First-principles data

Task: estimate the transition-state theory on rev-vdW-DF2//r²SCAN+rVV10 result for the reaction Ru(tmm)(CO)3 → Ru(tmm)(CO)2* + CO (Ru(tmm)(CO)3 = tricarbonyl(trimethylenemethane)ruthenium) at a full inhibitor layer of aniline (bound by aniline + OH* → C6H6N* + H2O; 3.3 per nm²), less one molecule per cell, on hydroxylated (0001) face of hexagonal La₂O₃ at an areal OH density of 10.0 nm⁻² (lateral cell area 1.20 nm², under 10 Pa of gas) (remark: not checked against measurements; the slab has a lower form; the surface has many forms, and lower ones may exist; with estimated vibrations).
Answer: log10 k_fwd (k_fwd in s⁻¹, adsorbed reactant) at 250 °C -6.4

Task: estimate the transition-state theory on optB88-vdW//r²SCAN+rVV10 result for the reaction N-H* + Ru(dmbd)(CO)3 → N-Ru(CO)3(dmbd·H)* (Ru(dmbd)(CO)3 = tricarbonyl(2,3-dimethylbutadiene)ruthenium) on NH-terminated TiN(111) (a full NH monolayer on the sites of the next N layer) (lateral cell area 0.93 nm², under 10 Pa of gas) (remark: r2SCAN+rVV10 missed its lab check on sticking probabilities; a structure isn't fully relaxed; crowded by its periodic images; the path was followed in a higher electronic state; with estimated vibrations).
Answer: log10 k_fwd (k_fwd in s⁻¹, adsorbed reactant) at 250 °C -4.6

Q: What does transition-state theory on ωB97M-V//r²SCAN+rVV10 give for the reaction [C4H10O3Si]H* + HfCl4 → [C4H10O3Si]HfCl3* + HCl at a full inhibitor layer of butyltrihydroxysilane (bound by Si(nBu)(OH)3 + OH* → SiC4H11O3* + H2O; 4.2 per nm²), less one molecule per cell, on amorphous HfO2 with 6.7 OH per nm² (1.19 nm² cell, gas at 10 Pa) (remark: not checked against measurements; an unconfirmed saddle; one patch of a glass that a learned potential made; the reference layer relaxed to a lower form; with estimated vibrations)?
A: The log10 k_fwd (k_fwd in s⁻¹, adsorbed reactant) at 250 °C is -1.1.

Task: estimate the transition-state theory on optB88-vdW//r²SCAN+rVV10 result for the reaction HfCl4 → HfCl3* + Cl* at a full inhibitor layer of aniline (bound by aniline → aniline*; 0.9 per nm²) on a-Al₂O₃ with 7.2 F/nm² (lateral cell area 1.11 nm², under 10 Pa of gas) (remark: not checked against measurements; one patch of a glass that a learned potential made; the slab has a lower form; with estimated vibrations).
Answer: log10 k_fwd (k_fwd in s⁻¹, adsorbed reactant) at 250 °C 10.8

Q: What does transition-state theory on rev-vdW-DF2//r²SCAN+rVV10 give for the reaction [C4H9S]* + ZrCp(NMe2)3 → NMe2* + [C4H9S]Zr(C5H5)(NMe2)2 (ZrCp(NMe2)3 = (cyclopentadienyl)tris(dimethylamido)zirconium) at a full inhibitor layer of butanethiol (bound by BuSH → C4H9S* + ½ H2; 6.1 per nm²), less one molecule per cell, on clean (110) surface of tungsten (lateral cell area 1.48 nm², under 10 Pa of gas) (remark: not checked against measurements; from a constrained structure, not a true saddle; the reference layer relaxed to a lower form; with estimated vibrations)?
A: The log10 k_fwd (k_fwd in s⁻¹, adsorbed reactant) at 250 °C is -55.5.

Q: What does transition-state theory on rev-vdW-DF2//r²SCAN+rVV10 give for the reaction [C5H14NSi]* + Hf(OtBu)4 → OtBu* + [C5H14NSi]Hf(OtBu)3* (Hf(OtBu)4 = tetrakis(tert-butoxo)hafnium) at a full inhibitor layer of (dimethylamino)trimethylsilane (bound by SiMe3(NMe2) → SiC5H14N* + ½ H2; 1.9 per nm²) on clean (0001) surface of ruthenium (lateral cell area 1.57 nm², under 10 Pa of gas) (remark: not checked against measurements; a structure isn't fully relaxed; from a constrained structure, not a true saddle; with estimated vibrations)?
A: The log10 k_fwd (k_fwd in s⁻¹, adsorbed reactant) at 250 °C is -15.5.

Task: estimate the transition-state theory on rev-vdW-DF2//r²SCAN+rVV10 result for the reaction MoO2Cl2 → MoO2Cl* + Cl* on (2×1) oxygen-covered Mo(110) surface (½ ML in threefold sites) (lateral cell area 1.12 nm², under 10 Pa of gas) (remark: this method missed its lab check on sticking probabilities; a bond of the adsorbed molecule is much longer than in the gas; a lower path may exist; its electronic state is in doubt; other bonds change too; the path was followed in a higher electronic state).
Answer: log10 k_fwd (k_fwd in s⁻¹, adsorbed reactant) at 250 °C 9.1

Task: estimate the transition-state theory on rev-vdW-DF2//r²SCAN+rVV10 result for the reaction [C4H9S]* + Ru(PhEt)(Et-chd) → [C4H9S]Ru(PhEt)* + Et-chd (Ru(PhEt)(Et-chd) = (1-ethyl-1,4-cyclohexadiene)(ethylbenzene)ruthenium) at a full inhibitor layer of butanethiol (bound by BuSH → C4H9S* + ½ H2; 6.1 per nm²) on clean (111) surface of copper (lateral cell area 1.48 nm², under 10 Pa of gas) (remark: not checked against measurements; from a constrained structure, not a true saddle; its electronic state is in doubt; with estimated vibrations).
Answer: log10 k_fwd (k_fwd in s⁻¹, adsorbed reactant) at 250 °C -60.7

Q: What does transition-state theory on optB88-vdW//r²SCAN+rVV10 give for the reaction Mo(PhEt)2 → C16H19Mo* + H* (by C-H scission, with the H going to the surface's N; Mo(PhEt)2 = bis(ethylbenzene)molybdenum) on bare TaN(100) (cubic, distorted) (lateral cell area 1.54 nm², under 10 Pa of gas) (remark: r2SCAN+rVV10 missed its lab check on sticking probabilities; a higher saddle may lie on the way; a structure isn't fully relaxed; its electronic state is in doubt; the adsorbed molecule has a nearly broken bond; the ideal slab's distortion is peculiar to this cell; with estimated vibrations)?
A: The log10 k_fwd (k_fwd in s⁻¹, adsorbed reactant) at 250 °C is 7.8.

Q: What does transition-state theory on HSE06-D3(BJ)//r²SCAN+rVV10 give for the reaction O-H* + Ru(tmm)(CO)3 → O-Ru(CO)3(tmm·H)* (Ru(tmm)(CO)3 = tricarbonyl(trimethylenemethane)ruthenium) at a full inhibitor layer of phenylphosphonic acid (bound by PhPO3H2 + OH* → PC6H6O3* + H2O; 3.4 per nm²), less one molecule per cell, on OH-terminated amorphous SiO₂ (4.1 OH nm⁻²) (lateral cell area 1.45 nm², under 10 Pa of gas) (remark: not checked against measurements; one patch of a glass that a learned potential made; the slab has a lower form; with estimated vibrations)?
A: The log10 k_fwd (k_fwd in s⁻¹, adsorbed reactant) at 250 °C is -3.4.

Task: estimate the transition-state theory on rev-vdW-DF2//r²SCAN+rVV10 result for the reaction O-H* + Ru(dmbd)(CO)3 → O-Ru(CO)3(dmbd·H)* (Ru(dmbd)(CO)3 = tricarbonyl(2,3-dimethylbutadiene)ruthenium) on a-Si₂N₂O (NH₂: 1.7 nm⁻², OH: 3.4 nm⁻², NH: 3.4 nm⁻²) (lateral cell area 1.18 nm², under 10 Pa of gas) (remark: this method missed its lab check on sticking probabilities; its edge-sharing tetrahedra may be unusually reactive; one patch of a glass that a learned potential made; the slab has a lower form; with estimated vibrations).
Answer: log10 k_fwd (k_fwd in s⁻¹, adsorbed reactant) at 250 °C -6.8

Q: What does transition-state theory on HSE06-D3(BJ)//r²SCAN+rVV10 give for the reaction O-H* + Ru(EtCp)(dmpd) → O-Ru(dmpd)* + EtCpH (Ru(EtCp)(dmpd) = (2,4-dimethylpentadienyl)(ethylcyclopentadienyl)ruthenium) on hydroxylated m-ZrO₂(1̄11) slab carrying 4.5 bridging OH per nm² (lateral cell area 1.33 nm², under 10 Pa of gas) (remark: r2SCAN+rVV10 missed its lab check on sticking probabilities; crowded by its periodic images)?
A: The log10 k_fwd (k_fwd in s⁻¹, adsorbed reactant) at 250 °C is -3.7.

Q: What does transition-state theory on rev-vdW-DF2//r²SCAN+rVV10 give for the reaction Si-H* + Mo(NtBu)2(NMe2)2 → Si-(Mo(NtBu)2(NMe2)2·H)* (Mo(NtBu)2(NMe2)2 = bis(tert-butylimido)bis(dimethylamido)molybdenum) on Si(100)-(2×1), with one H on each dimer atom (2.36 nm² cell, gas at 10 Pa) (remark: this method missed its lab check on sticking probabilities; with estimated vibrations)?
A: The log10 k_fwd (k_fwd in s⁻¹, adsorbed reactant) at 250 °C is 2.2.

Q: What does transition-state theory on HSE06-D3(BJ)//r²SCAN+rVV10 give for the reaction Ru(C5H5)Et(CO)* + H2 → RuHEt(CO)* + CpH on AlN(0001), with NH2 on three in four of the top Al atoms and NH3 on the rest, carrying the product of RuCpEt(CO)2 → Ru(C5H5)Et(CO)* + CO (lateral cell area 1.00 nm², under 10 Pa of gas) (remark: not checked against measurements; the polar slab has an unscreened field; the precursor's own reaction is doubtful; with estimated vibrations)?
A: The log10 k_fwd (k_fwd in s⁻¹, adsorbed reactant) at 250 °C is 1.1.

Task: estimate the transition-state theory on HSE06-D3(BJ)//r²SCAN+rVV10 result for the reaction Ru(PhEt)(Et-chd·H)* + H2 → RuH(PhEt)(Et-chd·H)* + H* (with that H on an atom that held the fragment) on β-Si3N4(0001) with 6.0 OH and 6.0 NH per nm², carrying the product of O-H* + Ru(PhEt)(Et-chd) → O-Ru(PhEt)(Et-chd·H)* (1.50 nm² cell, gas at 10 Pa) (remark: not checked against measurements; a lower path may exist; the slab has a lower form; with estimated vibrations).
Answer: log10 k_fwd (k_fwd in s⁻¹, adsorbed reactant) at 250 °C 2.5

Q: What does transition-state theory on ωB97M-V//r²SCAN+rVV10 give for the reaction Si-H* + Ru(tmm)(CO)3 → Si-Ru(CO)3(tmm·H)* (Ru(tmm)(CO)3 = tricarbonyl(trimethylenemethane)ruthenium) on 4H-SiC(0001), with one H on each top Si atom (0.98 nm² cell, gas at 10 Pa) (remark: r2SCAN+rVV10 missed its lab check on sticking probabilities; on the hexagonally stacked one of this polytype's two terraces; with estimated vibrations)?
A: The log10 k_fwd (k_fwd in s⁻¹, adsorbed reactant) at 250 °C is -7.1.